[DFT-HSE06] BaRhAg2In4 in R-3m, #166: electronic DOS in a window of about ±0.2 eV centered on the Fermi energy = 0.328 states/eV per atom
[DFT-HSE06] Ti2Co3NiAl10 in Amm2, #38: calculated band gap = 0.00 eV
[DFT-PBEsol] Rh2Co5 in R-3m, #166: net magnetization = 1.35 μB/atom
[MACE-MPA-0 (machine-learned potential)] Sc4O in Cmce, #64 (remark: without LO-TO splitting): highest phonon wavenumber at q = 0 (without LO–TO splitting) = 382 1/cm
[DFT-r2SCAN] Ti4VAl in Amm2, #38: electronic DOS in a window of about ±0.4 eV centered on the Fermi energy = 1.184 states/eV per atom, Voigt–Reuss–Hill shear modulus = 42.83 GPa, Young's modulus (Voigt–Reuss–Hill average) = 115.4 GPa, Hill-averaged Poisson ratio = 0.347, aggregate compressional wave velocity VP = 6.293 km s⁻¹, polycrystalline shear wave velocity = 3.048 km s⁻¹
[DFT-PBEsol] AuAl7 in Fm-3m, #225, germanium substituting for aluminum (next to 12 Al), 1 in 56: substitution energy E_sub = 0.25 eV
[DFT-PBEsol] Sr2Pt4AlSi3 in C222, #21, europium substituting for strontium, 1 in 6: substitution energy E_sub = -0.54 eV
[HSEsol] Sc3Pt2Ag3 in P-62m, (10-10) surface, 12.5 Å film: work function = 3.64 eV
[PBEsol+D3(BJ)] CaAl2Se4 in Cccm, #66, neutral aluminum interstitial, 28-atom cell, from the pure elements (remark: doubtful: it includes the strain energy of another functional's geometry): formation enthalpy = 2.16 eV
[PET-OMAD-S (machine-learned potential)] ScAg8Zn2 in C2/m: Voigt–Reuss–Hill shear modulus = 35.56 GPa, Young's modulus (Voigt–Reuss–Hill average) = 96.09 GPa, Hill-averaged Poisson ratio = 0.351, aggregate compressional wave velocity VP = 4.024 km s⁻¹, polycrystalline shear wave velocity = 1.927 km s⁻¹, Debye characteristic temperature from elastic data = 254.1 K
[DFT-PBEsol] ZrPd6Au2 in C2/m, #12, neutral zirconium vacancy, 36-atom cell, from the pure elements: formation enthalpy = 4.64 eV
[DFT-PBEsol] Hf9In2Al in P4/mmm, #123: electronic DOS in a window of about ±0.4 eV centered on the Fermi energy = 0.801 states/eV per atom
[MS1] Ba3BiAsS8 in P3m1, #156: effective mass of electrons = 0.31 m0
[DFT-PBEsol] CsReCl6, (11-20) film, about 14 Å thick (on the ordered crystal's own axes), with I for the outermost Cl: mean nearest-neighbor separation = 2.486 Å, vertical distance between the top and bottom atoms = 13.91 Å, minimum distance d_min from a substitution site to any atom in the rest of the slab = 2.649 Å
[DFT-HSE06] Nb2W5C7 in P-6m2, N substituting for C (site 2 of 4), 14.3% N: electronic DOS in a window of about ±0.4 eV centered on the Fermi energy = 0.225 states/eV per atom
[PBEsol+U] PbFCl-type NdSF: net magnetization = 1.00 μB/atom
[DFT-PBEsol] potassium tantalate in Pm-3m, #221, cobalt substituting for tantalum, 1 in 8 (remark: doubtful): substitution energy E_sub = 10.11 eV
[HSE12s] Co2AgCu in R3m, #160, (11-20) surface, 3.9 Å film (remark: doubtful: the run may have ended in a false, metastable or unconverged electronic or spin state): net magnetization = 1.11 μB/atom
[DFT-r2SCAN] InGa4Al3As8 in Pm, #6, mercury substituting for aluminum (site 1 of 3), 1 in 6: calculated maximum gap around the Fermi energy = 0.629 eV, calculated ε(lowest unoccupied) − ε(highest occupied) = 0.000 eV
[r2SCAN+D3(BJ)] NbCl3Br in C2/m, #12: incompressibility = 18 GPa
[PET-OMat-S (machine-learned potential)] SrPdIn in Pnma, #62: atomic volume = 25.6 Å³/atom
[DFT-HSE06] CdPbS2 in P4/mmm, #123 (remark: doubtful: it includes the strain energy of another functional's geometry): formation energy referenced to the Fm-3m phases of PbS and CdS = 79.72 meV/atom
[HSE06+D3] Nb2Mo2O11 in R-3m: calculated lowest direct band-gap energy E_dir = 3.620 eV
[AM05] Sr6S5Se in C2/m, #12, barium substituting for strontium (site 1 of 2), 1 in 24 (remark: doubtful: it includes the strain energy of another functional's geometry): substitution energy E_sub = 0.19 eV